DFT results

the gas-phase reaction MoCp2 + HOSiH2OSiH2OH → MoH(OSiH2OSiH2OH)Cp2, second reactant: a molecular model of a pair of neighbouring silanols; surface modeled: silica; ωB97M-V//ωB97X-D3(BJ) (remark: not checked against measurements); Gibbs free energy of reaction at 200 °C and 1 bar -17.5 kJ mol⁻¹; Gibbs free energy of reaction at 300 °C and 1 bar 4.8 kJ mol⁻¹; Gibbs free energy of reaction at 400 °C and 1 bar 27.0 kJ mol⁻¹